[N12-SX] AgP2VS6, Sb substituting for P in a sheet, 1 in 4 (remark: not the ground state; doubtful): E_vac − E_CBM = 4.8 eV
[optB86b-vdW] rhombohedral MgCdSTe(11-20) (R3m, no. 160), slab thickness = 10.8 Å: E_vac − E_CBM = 4.0 eV
[DFT-HSE06] Ca₂MnBr₆, neutral point defect Mn_Ca in a sheet, 27-site supercell: E_vac − E_CBM = 2.9 eV
[DFT-HSE06] wolframite-type MgMoO₄(010), slab thickness = 11.4 Å: E_vac − E_CBM = 3.6 eV
[vdW-DF-C09] RbGeF2Cl (P21/m), (010) surface, 18.0 Å film: E_vac − E_CBM = 2.2 eV
[vdW-DF-cx] orthorhombic LaYO₃(100), slab thickness = 6.0 Å: E_vac − E_CBM = 1.8 eV
[HISS] monoclinic Cd₃ZnSe₃Te(010) (Cm, no. 8), slab thickness = 4.3 Å: E_vac − E_CBM = 3.2 eV
[rev-vdW-DF2] PbCdSe2 (P63mc), (10-10) surface, 11.0 Å film: E_vac − E_CBM = 4.2 eV
[r²SCAN+rVV10] KZnP (P-6m2), (11-20) surface, 12.1 Å film: E_vac − E_CBM = 2.3 eV
[HSEsol] tetragonal LaOBr(101) (P4/nmm, no. 129), slab thickness = 14.3 Å: E_vac − E_CBM = 0.9 eV
[optB88-vdW] monoclinic Ge₂SnF₈ (C2/m, no. 12), sheet, 2L: E_vac − E_CBM = 3.8 eV
[HSE12] KCaBr3 (R-3), (10-11) surface, 12.5 Å film: E_vac − E_CBM = 1.6 eV
[DFT (LDA)] orthorhombic In₃PAs₂(100) (Imm2, no. 44), slab thickness = 6.4 Å: E_vac − E_CBM = 4.6 eV
[WC] Au₂BrI, sheet (remark: doubtful): E_vac − E_CBM = 2.6 eV
[OFR2] tetragonal PoGa₂Se₄(100) (I4/m, no. 87), slab thickness = 11.3 Å: E_vac − E_CBM = 4.6 eV
[rVV10] WSTe (Pmma), sheet, 1 layer: E_vac − E_CBM = 3.9 eV
[MS1] monoclinic ScSb₅Se₃Te₆ (Cm, no. 8), sheet, 2L (remark: doubtful): E_vac − E_CBM = 4.6 eV
[DFT (LDA)] Sn3ZnO4 (Amm2), sheet, 3 layers (remark: doubtful): E_vac − E_CBM = 3.2 eV
[DFT-r2SCAN] monoclinic Pb₂O₃(001) (P2₁/c, no. 14), slab thickness = 10.8 Å: E_vac − E_CBM = 4.6 eV
[DFT-r2SCAN] monoclinic Ge₂PtS₂Te₂ (C2/m, no. 12), sheet, 2L: E_vac − E_CBM = 5.0 eV
[vdW-DF3-opt2] Al3BP3As (Pmm2), (100) surface, 9.2 Å film: E_vac − E_CBM = 5.1 eV
[r²SCAN+rVV10] orthorhombic SrYAgSSe₂(110) (Cmcm, no. 63), slab thickness = 7.8 Å: E_vac − E_CBM = 3.1 eV
[GAM] PbSnSSe (Cm), (010) surface, 10.6 Å film: E_vac − E_CBM = 3.9 eV
[MS0] trigonal KTlAu₂Te₂(11-20) (P-3m1, no. 164), slab thickness = 11.6 Å: E_vac − E_CBM = 3.7 eV